DFT-LDA predicts that a Ni-for-Rh substitution (Ni_Rh) in PuRh3 (Pm-3m) (1/24 substitution) (remark: doubtful: the cells may be in different spin or electronic states, so their differences needn't come from the stated change) has a substitution energy of -6.5 eV.
DFT-LDA gives B substituting for Ge (site 9 of 12) in SnGe12Si3 (Pm) (1 in 24) a substitution energy of 0.9 eV.
DFT-LDA gives a Bi-for-Se substitution (Bi_Se) (site 2 of 3) in monoclinic arsenic(III) selenide (P21/c) (1/24 substitution) (remark: doubtful: it includes the strain energy of another functional's geometry) a substitution energy of 1.2 eV.
MACE-MPA-0 (machine-learned potential) gives Cd substituting for Al in W3Al (Pm-3n) (1 in 8) a substitution energy of 2.6 eV.
SevenNet-l3i5 (machine-learned potential) gives a Tl-for-Hg substitution (Tl_Hg) in AgHg2GaTe4 (I-42m) (1/8 substitution) a substitution energy of 0.1 eV.
r²SCAN gives a Nb-for-Ge substitution (Nb_Ge) in rutile germanium oxide (1/16 substitution) a substitution energy of -2.0 eV.
rev-vdW-DF2 gives a Zn-for-Ga substitution (Zn_Ga) (site 2 of 8) in ordered GaP0.125As0.875 (Cm) (1/16 substitution) (remark: doubtful: it includes the strain energy of another functional's geometry) a substitution energy of 0.6 eV.
HSE predicts that a Si-for-Ga substitution (Si_Ga) (5-fold site) in Ba2CuGa3Al4 (C222) (1/9 substitution) has a substitution energy of 0.2 eV.
DFT-LDA gives a Cr-for-In substitution (Cr_In) in indium(III) nitride (F-43m) (1/16 substitution) (remark: doubtful: it includes the strain energy of another functional's geometry) a substitution energy of 0.0 eV.
GGA-PBEsol predicts that Ta substituting for Mo in TiWMo2Co12 (P-6m2) (1 in 6) has a substitution energy of -0.7 eV.
GGA-PBEsol gives a Pb-for-In substitution (Pb_In) (site 1 of 3) in In3Ga3P2Sb4 (Cm) (1/9 substitution) a substitution energy of 0.8 eV.
HSE gives a Pd-for-Co substitution (Pd_Co) in A15 V3Co (1/8 substitution) a substitution energy of -0.3 eV.
PET-OMAD-S (machine-learned potential) predicts that Ga substituting for Si (site 2 of 4) in HfTi4Mo3Si8 (Pmm2) (1 in 16) has a substitution energy of 0.3 eV.
MACE-MPA-0 (machine-learned potential) predicts that a Mn-for-Pd substitution (Mn_Pd) in HfPdCuIn (F-43m) (1/8 substitution) has a substitution energy of 1.8 eV.
SevenNet-0 (machine-learned potential) gives an Y-for-Sc substitution (Y_Sc) in Ba3Sc2ZrO9 (P-3m1) (1/4 substitution) a substitution energy of 0.5 eV.
r²SCAN predicts that a P-for-N substitution (P_N) (next to 5 Al and 1 Ga) in GaAl2N3 (P4/nmm) (1/24 substitution) has a substitution energy of 5.7 eV.